First-principles data

SrCaRuCuO₆ [#146]
functional: PBEsol
formation energy from the elements: -1.8 eV/atom